Ag2CdGeTe4 [I-42m, no. 121] by HSE06 -> computed band gap 0.56 eV